First-principles data

Na2NbSbO6 [R3, No. 146] by MACE-MPA-0 (machine-learned potential) → volume 14 Å³ per atom
B2NP [Cmm2], at 1 GPa by PBE+D3(BJ) → conduction-band effective mass 0.42 m_0
LaYSc2O6 [P4/mmm, No. 123] by GGA-PBEsol → m_h* (harmonic average over directions) 0.692 m_0
monoclinic nickel diphosphide [C2/c, No. 15], -0.8% biaxial strain in the (100) plane by GGA-PBEsol → energy difference ΔE with respect to the unstrained lattice 2.536 meV per atom, average in-plane normal stress (+ tensile, − compressive) -3.541 GPa
GeSi5C5Sn [Cm, No. 8] by DFT-LDA → E_f 0.2 eV atom⁻¹
NaSi5 [P-42_1m, No. 113] by PET-OMat-S (machine-learned potential) → E_f 0.2 eV atom⁻¹
GeSb2SeTe3, two-dimensional structure by PBE0@PBE (remark: doubtful: the step to a band edge, which was taken from another method's bands, may not hold here) → theoretical minimum vertical band gap 1.691 eV
CaHgH3 [R3c] by PBE+D3(BJ) (remark: doubtful: it includes the strain energy of another functional's geometry) → E_f -0.1 eV atom⁻¹